Within ωB97M-V//ωB97X-D3(BJ), the gas-phase dissociative electron attachment e⁻ + RuH2F → RuH2 + F⁻ (remark: not checked against measurements; a species has a lower, rearranged form) is found to have a thermochemical threshold at 0 K of 0.86 eV.

the gas-phase dissociative ionization e⁻ + TaF(OH) → Ta(OH) + F⁺ + 2 e⁻ was studied in ωB97M-V//ωB97X-D3(BJ) (remark: not checked against measurements; a ground state's spin is unsure), where its thermochemical threshold at 0 K equals 23.96 eV.

the gas-phase dissociative electron attachment e⁻ + CHBr3 → CHBr2⁻ + Br was studied in r²SCAN-D4//ωB97X-D3(BJ) (remark: not checked against measurements), where its thermochemical threshold at 0 K equals 0.85 eV.

the gas-phase ion-pair formation e⁻ + HfCl4(NHMe2) → HfCl3(NHMe2)⁺ + Cl⁻ + e⁻ was studied in B2GP-PLYP-D3(BJ)//ωB97X-D3(BJ) (remark: not checked against measurements), where its thermochemical threshold at 0 K equals 7.15 eV.

the gas-phase dissociative electron attachment e⁻ + C2F5Br → CF3CFBr + F⁻ (parent molecule: bromopentafluoroethane) was studied in PBE0-D3(BJ)//ωB97X-D3(BJ) (remark: not checked against measurements), where its thermochemical threshold at 0 K equals 1.55 eV.

Within CCSD(T)//ωB97X-D3(BJ), gas-phase dissociative attachment (e + MgI(OH) → OH + MgI⁻) (remark: not checked against measurements) is found to have a thermochemical threshold at 0 K of 2.91 eV.

the As(CF$_3$)$_2$⁻ + CF$_3$⁺ ion-pair channel of gas-phase As(CF$_3$)$_3$ under electron impact was studied in r²SCAN-D4//ωB97X-D3(BJ) (remark: not checked against measurements), where its thermochemical threshold at 0 K equals 9.11 eV.

Within B2GP-PLYP-D3(BJ)//ωB97X-D3(BJ), the dissociative (e,2e) reaction of gas-phase BFI$_2$ leading to neutral BI$_2$ and the F⁺ ion (remark: not checked against measurements) is found to have a thermochemical threshold at 0 K of 24.20 eV.

Within ωB97M-V//ωB97X-D3(BJ), the gas-phase dissociative ionization e⁻ + MgCl(OiPr) → MgCl⁺ + OiPr + 2 e⁻ (remark: not checked against measurements) is found to have a thermochemical threshold at 0 K of 11.74 eV.

Within B2GP-PLYP-D3(BJ)//ωB97X-D3(BJ), the gas-phase dissociative ionization e⁻ + Ta(NtBu)(NH2)2 → Ta(NH2)2⁺ + NtBu + 2 e⁻ (remark: not checked against measurements; a ground state's spin is unsure) is found to have a thermochemical threshold at 0 K of 12.66 eV.

the gas-phase dissociative electron attachment e⁻ + HfMe(OMe) → Hf(OMe) + CH3⁻ was studied in PBE0-D3(BJ)//ωB97X-D3(BJ) (remark: not checked against measurements), where its thermochemical threshold at 0 K equals 2.93 eV.

Within B2GP-PLYP-D3(BJ)//ωB97X-D3(BJ), the gas-phase dissociative electron attachment e⁻ + GaH2(SiMe3) → GaH2⁻ + SiMe3 (remark: not checked against measurements) is found to have a thermochemical threshold at 0 K of 1.89 eV.

the gas-phase dissociative ionization e⁻ + MoO2MeCl → MoO2Me + Cl⁺ + 2 e⁻ was studied in B2GP-PLYP-D3(BJ)//ωB97X-D3(BJ) (remark: not checked against measurements), where its thermochemical threshold at 0 K equals 17.54 eV.

Within ωB97M-V//ωB97X-D3(BJ), the SiF$_3$⁻ + NH$_3$⁺ ion-pair channel of gas-phase SiF$_3$(NH$_3$) under electron impact (remark: not checked against measurements) is found to have a thermochemical threshold at 0 K of 8.03 eV.

Within PBE0-D3(BJ)//ωB97X-D3(BJ), the electron-induced dipolar dissociation of gaseous WF$_3$Cl into F⁻ and WF$_2$Cl⁺ (remark: not checked against measurements; a ground state's spin is unsure) is found to have a thermochemical threshold at 0 K of 10.08 eV.

Within r²SCAN-D4//ωB97X-D3(BJ), the gas-phase dissociative ionization e⁻ + WF6(NHMe2) → WF5(NHMe2)⁺ + F + 2 e⁻ (remark: not checked against measurements) is found to have a thermochemical threshold at 0 K of 11.83 eV.